Computed values

formula	space group	case	functional	remark	result
copper interstitial in amorphous Zn2SiO4	-	charge state -1, averaged over the lowest-energy site in each cell	r2SCAN	a learned potential made the glass	net Bader charge of Cu 0.33 e; total magnetic moment 0 μB
bare Cu(111) surface	-	surface Cu atom (bonded to 9 Cu, and to Cl of the adsorbate; level with the adsorbate-free surface's top heavy atom; one of 3 alike) beside reacted SiCl2 (split into ClSi (on Cu) and Cl (on Cu)), surface coverage 1.14 nm⁻²	r²SCAN on r²SCAN+rVV10 geometries	other products may be lower	Bader atomic charge q(Cu) in the electronic ground state 0.14 e; final-state partial charge on Cu from Bader analysis, including the charge of the core hole 0.63 e; max–min spread in initial-state Cu 2p3/2 chemical shifts among like atoms 0.11 eV
cubic gallium arsenide	#216	Cu in an interstitial site at the coherent twin boundary with (111) twin plane, rotational twin, defect charge q = +1	r²SCAN (VASP)	-	net atomic charge of Cu from Bader analysis, lowest-energy site in the fault 0.2 e; distance from Cu to its nearest As neighbour at the most energetically favourable site in the fault 2.407 angstrom; Bader charge on Cu in the bulk-like region far from the fault 0.3 e; shortest Cu–As bond length far from the fault 2.489 angstrom
tetragonal Ta4N3	#139	copper at an interstitial site (Cu_i), atomically ordered alloy	r2SCAN	-	Cu Bader charge -1.25 e; magnetic moment on the Cu atom 0.0 μB; trace of the relaxation volume tensor 11.3 Å^3; minimum Cu-Ta distance 2.30 angstrom